* Ni5Si [P-62m, No. 189]: PBEsol+SOC calculated band gap Eg 0.00 eV